intermetallic Ca₂MgRh₂In₃ (Cm, no. 8)
functional: DFT-r2SCAN
small-sphere absorption in water over the 400–700 nm range: 22 μm²/μm³
small-sphere absorption in water over the 700–1350 nm range: 5.6 μm²/μm³

ordered Hf₀.₅Zr₀.₅Pt (Amm2, no. 38)
functional: DFT-r2SCAN
color coordinate L*: 76
a*: 3
b* (CIELAB color): 4
CIELAB chroma: 5